| crystal | symmetry | functional | result |
|---|---|---|---|
| C12H12BrIO2 | P-1 | r2SCAN+rVV10 | absolute value of the nuclear quadrupole coupling constant of bromine 553 MHz; frequency of the uppermost Br NQR line 277 MHz |
| Ba2Bi2CuZnF14 | C2/c | r2SCAN+U | absolute value of the nuclear quadrupole coupling constant of bismuth 177 MHz; frequency of the uppermost Bi NQR line 28.6 MHz; zz component of the Cu electric-field-gradient tensor in its principal axis system -22.3 ×10²¹ V/m²; electric field gradient asymmetry η at the copper nucleus 0.15; absolute value of the nuclear quadrupole coupling constant of copper 119 MHz; frequency of the uppermost Cu NQR line 59.6 MHz |
| Ti3Nb3Au2 | R32 | DFT-r2SCAN | absolute value of the nuclear quadrupole coupling constant of niobium 93.2 MHz; frequency of the uppermost Nb NQR line 15.5 MHz |
| ZrCu2Al5 | I4/mmm | DFT-r2SCAN | absolute value of the nuclear quadrupole coupling constant of copper 4.09 MHz; frequency of the uppermost Cu NQR line 2.04 MHz |
| Sr2CaAmO6 | P21/c | DFT-r2SCAN | absolute value of the nuclear quadrupole coupling constant of calcium 0.801 MHz; frequency of the uppermost Ca NQR line 0.159 MHz |
| La6GeSe3S2 | C2/m | r2SCAN+rVV10 | absolute value of the nuclear quadrupole coupling constant of sulfur 0.751 MHz; frequency of the uppermost S NQR line 0.384 MHz |
| Y3Ag3SbS8 | R-3m | DFT-r2SCAN | absolute value of the nuclear quadrupole coupling constant of antimony 39.2 MHz; frequency of the uppermost Sb NQR line 11.8 MHz |
| MoFe2GaN | P4/mmm | DFT-r2SCAN | absolute value of the nuclear quadrupole coupling constant of nitrogen 1.07 MHz; frequency of the uppermost N NQR line 0.804 MHz |
| CaLaInSn | Pmmm | DFT-r2SCAN | absolute value of the nuclear quadrupole coupling constant of lanthanum 36.5 MHz; frequency of the uppermost La NQR line 7.80 MHz; zz component of the In electric-field-gradient tensor in its principal axis system -19.1 ×10²¹ V/m²; electric field gradient asymmetry η at the indium nucleus 0.24; absolute value of the nuclear quadrupole coupling constant of indium 356 MHz; frequency of the uppermost In NQR line 59.1 MHz |
| C16H14BrNO2S2 | P-1 | r2SCAN+rVV10 | absolute value of the nuclear quadrupole coupling constant of bromine 558 MHz; frequency of the uppermost Br NQR line 279 MHz |
| Zr2PdAl6 | P-3m1 | DFT-r2SCAN | absolute value of the nuclear quadrupole coupling constant of palladium 40.6 MHz; frequency of the uppermost Pd NQR line 12.2 MHz; zz component of the Al electric-field-gradient tensor in its principal axis system 0.63 ×10²¹ V/m²; electric field gradient asymmetry η at the aluminum nucleus 0.85; absolute value of the nuclear quadrupole coupling constant of aluminum 2.24 MHz; frequency of the uppermost Al NQR line 0.606 MHz |
| Cs2GaAcI6 | C2/m | r2SCAN+rVV10 | absolute value of the nuclear quadrupole coupling constant of gallium 2.50 MHz; frequency of the uppermost Ga NQR line 1.32 MHz; zz component of the Ac electric-field-gradient tensor in its principal axis system 4.74 ×10²¹ V/m²; electric field gradient asymmetry η at the actinium nucleus 0.60 |
| Mo2NiPt | Pmmn | DFT-r2SCAN | absolute value of the nuclear quadrupole coupling constant of nickel 2.14 MHz; frequency of the uppermost Ni NQR line 1.08 MHz |
| Sc4Ga2O | I4/mmm | DFT-r2SCAN | absolute value of the nuclear quadrupole coupling constant of oxygen 2.30 MHz; frequency of the uppermost O NQR line 0.690 MHz |
| KCuUSe3 | Cmcm | r2SCAN+rVV10 | absolute value of the nuclear quadrupole coupling constant of copper 2.19 MHz; frequency of the uppermost Cu NQR line 1.26 MHz |
| Mg6ZnGa2 | C2/m | DFT-r2SCAN | absolute value of the nuclear quadrupole coupling constant of gallium 2.74 MHz; frequency of the uppermost Ga NQR line 1.42 MHz |
| RbNaRuO3 | C2/c | DFT-r2SCAN | absolute value of the nuclear quadrupole coupling constant of sodium 1.37 MHz; frequency of the uppermost Na NQR line 0.768 MHz; zz component of the Ru electric-field-gradient tensor in its principal axis system -29.9 ×10²¹ V/m²; electric field gradient asymmetry η at the ruthenium nucleus 0.16; absolute value of the nuclear quadrupole coupling constant of ruthenium 332 MHz; frequency of the uppermost Ru NQR line 99.2 MHz |
| discandium trisulfide (Sc2S3) | R-3c | DFT-r2SCAN | absolute value of the nuclear quadrupole coupling constant of sulfur 5.17 MHz; frequency of the uppermost S NQR line 2.60 MHz |
| SrAuZn2Ga | Imm2 | DFT-r2SCAN | absolute value of the nuclear quadrupole coupling constant of gallium 6.83 MHz; frequency of the uppermost Ga NQR line 3.48 MHz |
| CoPdPt2 | R-3m | DFT-r2SCAN | absolute value of the nuclear quadrupole coupling constant of palladium 30.8 MHz; frequency of the uppermost Pd NQR line 9.23 MHz |
| TiVGa | P4/nmm | DFT-r2SCAN | absolute value of the nuclear quadrupole coupling constant of vanadium 2.10 MHz; frequency of the uppermost V NQR line 0.449 MHz; zz component of the Ga electric-field-gradient tensor in its principal axis system -4.01 ×10²¹ V/m²; electric field gradient asymmetry η at the gallium nucleus 0.00; absolute value of the nuclear quadrupole coupling constant of gallium 16.6 MHz; frequency of the uppermost Ga NQR line 8.30 MHz |
| LiGaH3 | P21/c | DFT-r2SCAN | absolute value of the nuclear quadrupole coupling constant of gallium 25.7 MHz; frequency of the uppermost Ga NQR line 14.7 MHz |
| Ca8Al2Ge | Immm | DFT-r2SCAN | absolute value of the nuclear quadrupole coupling constant of germanium 37.8 MHz; frequency of the uppermost Ge NQR line 6.03 MHz |
| garnet-type calcium scandium germanate | - | DFT-r2SCAN | absolute value of the nuclear quadrupole coupling constant of scandium 4.69 MHz; frequency of the uppermost Sc NQR line 1.00 MHz; zz component of the Ge electric-field-gradient tensor in its principal axis system -4.45 ×10²¹ V/m²; electric field gradient asymmetry η at the germanium nucleus 0.00; absolute value of the nuclear quadrupole coupling constant of germanium 21.1 MHz; frequency of the uppermost Ge NQR line 3.51 MHz |